Simulation summary

At the PBEsol level, chalcopyrite magnesium silicon arsenide (space group I4̄2d) shows a mean atomic volume of 23.4 Å³/atom.
At the PBE+D3(BJ) level, Bi₂Sb₂Se₃Te₃ (space group C2/m) shows a mean atomic volume of 29.8 Å³/atom.